DFT results

[r²SCAN] interstitial O near the a-Hf0.5Zr0.5O2/a-SiO2 interface, distance to interface 1 = 1.2 Å, in a-Hf0.5Zr0.5O2, CN(Zr) = 3 at q = +1, CN(Zr) = 3 at q = -2 (remark: one site in one model; the glass itself may hold the carrier; includes a wider rearrangement of the stack; the defect moves or rebonds away from this site; not converged with the cell's size; the same calculation in HSE06 missed its lab check): E(0/-2) − E_V, with E_V of amorphous Hf0.5Zr0.5O2 = 0.75 eV